First-principles data

crystal	symmetry	method	ΔE_coh (DMC − DFT) [eV atom⁻¹]
Al2SeTe2	Imm2	diffusion Monte Carlo on cohesion (with LDA's fixed nodes, against r2SCAN)	0.10
AlCa2Na5O16P4	Cc	diffusion Monte Carlo on cohesion (with LDA's fixed nodes, against r2SCAN)	0.02
As4SiTe7	P-3m1	diffusion Monte Carlo on cohesion (with LDA's fixed nodes, against r2SCAN+rVV10)	-0.10
BaI8Na6	Fm-3m	diffusion Monte Carlo on cohesion (with LDA's fixed nodes, against r2SCAN+rVV10)	0.00
rock-salt BaO	Fm-3m	diffusion Monte Carlo on cohesion (with LDA's fixed nodes, against r2SCAN)	-0.16
Al3Ba3N5	P-1	diffusion Monte Carlo on cohesion (with LDA's fixed nodes, against r2SCAN+rVV10)	-0.19
AlVO4-type aluminium orthophosphate	-	diffusion Monte Carlo on cohesion (with LDA's fixed nodes, against r2SCAN)	0.03
Gd2S3-type yttrium sesquioxide	Pnma	diffusion Monte Carlo on cohesion (with LDA's fixed nodes, against r2SCAN)	0.08
weberite calcium pyroantimonate	-	diffusion Monte Carlo on cohesion (with LDA's fixed nodes, against r2SCAN)	0.05
BaCd2P2	P-3m1	diffusion Monte Carlo on cohesion (with LDA's fixed nodes, against r2SCAN+rVV10)	-0.22
AsF9OSe	Pnma	diffusion Monte Carlo on cohesion (with LDA's fixed nodes, against r2SCAN+rVV10)	-0.05
delta′-strontium metasilicate	-	diffusion Monte Carlo on cohesion (with LDA's fixed nodes, against r2SCAN)	-0.03
ordered MgTe0.25Se0.75	R-3m	diffusion Monte Carlo on cohesion (with LDA's fixed nodes, against r2SCAN+rVV10)	-0.14
BaSr5O6	C2/m	diffusion Monte Carlo on cohesion (with LDA's fixed nodes, against r2SCAN)	-0.07
Ba2Sr(CO3)3	P63mc	diffusion Monte Carlo on cohesion (with LDA's fixed nodes, against r2SCAN)	-0.10
beta-YPS	C2/m	diffusion Monte Carlo on cohesion (with LDA's fixed nodes, against r2SCAN+rVV10)	-0.04
CsSbSe2	P2_1/c	diffusion Monte Carlo on cohesion (with LDA's fixed nodes, against r2SCAN)	0.03
Ba3S6Sc2	I4/mmm	diffusion Monte Carlo on cohesion (with LDA's fixed nodes, against r2SCAN)	-0.09
orpiment (arsenious sulfide)	P2_1/c	diffusion Monte Carlo on cohesion (with LDA's fixed nodes, against r2SCAN+rVV10)	-0.13
Al2Mg3Se6	R-3m	diffusion Monte Carlo on cohesion (with LDA's fixed nodes, against r2SCAN)	0.01
Rb2LiSbCl6	Fm-3m	diffusion Monte Carlo on cohesion (with LDA's fixed nodes, against r2SCAN)	0.00
Ba3O7Sr4	R-3m	diffusion Monte Carlo on cohesion (with LDA's fixed nodes, against r2SCAN)	-0.04
O12Y4Zr3	P-1	diffusion Monte Carlo on cohesion (with LDA's fixed nodes, against r2SCAN)	0.12
ClI2Sc	C2/m	diffusion Monte Carlo on cohesion (with LDA's fixed nodes, against r2SCAN+rVV10)	-0.15